Computed values

| compound | case | functional | remark | isotropic ²⁹Si hyperfine coupling a [MHz] | axial ²⁹Si hyperfine coupling b (A∥ = a + 2b) [MHz] |
|---|---|---|---|---|---|
| 4H-SiC | fluorine–aluminum complex (F$_{\mathrm{C}}$–Al$_{\mathrm{Si}}$), 4H polytype, charge +1, spin 1/2, on the hexagonal site of Si and the quasi-cubic site of C, about Cs symmetry, nucleus: Si with 4 C at 1.84 to 1.90 Å, 3.15 Å from the atom with the most spin | PBEsol on HSE06 geometries | this charge is never the stable one; the isotropic part lacks core polarization | -89.9 | -1.60 |
| Si | titanium interstitial (Ti$_{\mathrm{i}}$), charge 0, spin 1, about C3v symmetry, nucleus: Si with 4 Si at 2.33 to 2.44 Å and 1 Ti at 2.43 Å, 2.43 Å from the atom with the most spin | r2SCAN on HSE06 geometries | the ground state is unsure; the isotropic part lacks core polarization | 30.3 | -0.79 |